Calculated properties

Fe3Mn3O8 (space group R-3m, rhombohedral); DFT-r2SCAN (remark: not the ground state); total magnetic moment per atom 1.94 μB per atom
PtTiSi (space group Pnma, orthorhombic), biaxially strained by +2.4% in the (100) plane; DFT-r2SCAN; largest Ti–ligand distance in the first coordination shell 3.306 Å; relative change in the (100) interplanar spacing -2.065 %
Ga2Pb2Te5 (space group P-3m1, trigonal); r2SCAN+SOC (remark: doubtful: it includes the strain energy of another functional's geometry); ΔE_f -0.22 eV/atom
Al8P7As (space group Pmm2), +2% uniaxial strain along [010]; GFN1-xTB (tight binding); E_strained − E_unstrained 2.408 meV per atom; uniaxial normal stress (compression negative) 1.748 GPa
Ti2CoCu (space group Pm); DFT-PBEsol; ΔE_f -0.23 eV/atom
AlGa2ScO6 (space group R3, rhombohedral); MACE-MPA-0 (machine-learned potential) (remark: without LO-TO splitting); highest Γ-point phonon frequency 664 cm-1
GaInBi2O6 (space group P-6m2, hexagonal); DFT-PBE; CBM effective mass 0.39 m_0
GeSi2O6 (space group C2), +3% uniaxial strain along [100], other dimensions held; PET-OMat-S (machine-learned potential); lowest zone-centre optic mode frequency (negative when imaginary) 111.9 cm-1
ordered MgS0.75Te0.25 (space group P3m1, trigonal); DFT-PBEsol; θ_D^el 272.5 K
BaSrFeH6 (space group F-43m); DFT-PBEsol; CBM effective mass 1.43 m_0
lithium manganese oxide (space group Imma, orthorhombic); PBE+U; lattice constant a 5.779 Å; b lattice parameter 5.823 Å; c-axis length 8.784 Å
ZrTe2 (space group P-3m1), on the lattice of IrTe2; r2SCAN+rVV10; density of states at the Fermi level 0.304 states/eV per atom; mean Fermi velocity ⟨v_F⟩ 3.821 10⁵ m/s